Computed values

Gd2O2(SO4) [C2/c] by r²SCAN -> crystallographic density Dx 6.68 g/cm³, E_compound − E_competing phases -84 meV/atom, cohesion energy 6.02 eV atom⁻¹
Ba2MgF6 [I4/mmm] by r²SCAN -> crystallographic density Dx 5.15 g/cm³, E_compound − E_competing phases 6 meV/atom, cohesion energy 5.30 eV atom⁻¹
SnP4F2 [Pm] by optB86b-vdW -> crystallographic density Dx 3.51 g/cm³
Ta6Fe7 μ phase by PBE -> crystallographic density Dx 13.42 g/cm³, E_compound − E_competing phases -11 meV/atom, cohesion energy 6.62 eV atom⁻¹, total density of states (TDOS) at EF 0.84 per eV per atom
Be2MnO4 [C2/m] by r²SCAN+U -> crystallographic density Dx 3.90 g/cm³
rubidium tetrachloropalladate [I4/mmm] by r²SCAN -> crystallographic density Dx 3.48 g/cm³, cohesion energy 3.13 eV atom⁻¹, total density of states (TDOS) at EF 0.194 per eV per atom
SrCaFeF6 [Imm2] by r²SCAN -> crystallographic density Dx 4.11 g/cm³, E_compound − E_competing phases 82 meV/atom, cohesion energy 5.07 eV atom⁻¹
Rb2CdO2 [Pbcn] by r²SCAN -> crystallographic density Dx 4.94 g/cm³, E_compound − E_competing phases -23 meV/atom, cohesion energy 2.90 eV atom⁻¹
Tc3S2Br5 [R3] by r²SCAN+rVV10 -> crystallographic density Dx 4.40 g/cm³, E_compound − E_competing phases 32 meV/atom, cohesion energy 3.95 eV atom⁻¹
Sr6YCu3 [P-3m1] by r²SCAN -> crystallographic density Dx 3.36 g/cm³, E_compound − E_competing phases -8 meV/atom, cohesion energy 2.75 eV atom⁻¹, total density of states (TDOS) at EF 0.55 per eV per atom
Cs2SeF6 [Fm-3m], no spin by r²SCAN -> crystallographic density Dx 4.04 g/cm³, cohesion energy 3.42 eV atom⁻¹
Rh4Al3 [R-3] by r²SCAN -> crystallographic density Dx 8.73 g/cm³, E_compound − E_competing phases 50 meV/atom, cohesion energy 5.60 eV atom⁻¹, total density of states (TDOS) at EF 0.54 per eV per atom